Simulation summary

a-HfO2 (6.7 OH/nm²), reaction HfCl4 → HfCl3* + Cl* at a full inhibitor layer of dichlorodimethylsilane (bound by SiMe2Cl2 + H* → SiC2H6Cl* + HCl; 3.3 per nm²), less one molecule per cell,, lateral cell area: 1.19 nm² by ωB97M-V//r2SCAN+rVV10 (remark: not checked against measurements; an unconfirmed saddle; one patch of a glass that a learned potential made) -> transition-state energy relative to the separated reactants -0.39 eV, Ea from the adsorbed state 1.01 eV, shift of the transition-state energy by the inhibitor, inhibited less uninhibited surface, each at its best site 2.16 eV
Ru(0001) (clean surface), reaction Ru(acac)3 → C15H20O6Ru* + H* (by C-H scission; Ru(acac)3 = tris(acetylacetonato)ruthenium) at a full inhibitor layer of acetic acid (bound by AcOH → C2H3O2* + ½ H2; 7.6 per nm²), lateral cell area: 1.57 nm² by r2SCAN+rVV10 (remark: not checked against measurements; a higher saddle may lie on the way; the inhibitors move aside, over an unknown barrier) -> transition-state energy relative to the separated reactants 2.28 eV, Ea from the adsorbed state 2.89 eV, shift of the transition-state energy by the inhibitor, inhibited less uninhibited surface, each at its best site 5.90 eV